At the r2SCAN+U level, trigonal Fr2TiF6 (P-3m1, No. 164) shows a mean Bader charge (Fr) of 0.96 e, a mean Bader charge (Ti) of 2.57 e and a mean Bader charge (F) of -0.75 e.
At the r2SCAN level, TlBi3O4Br2 (Amm2) shows a mean Bader charge (Tl) of 0.72 e, a mean Bader charge (Bi) of 1.87 e, a mean Bader charge (O) of -1.23 e and a mean Bader charge (Br) of -0.71 e.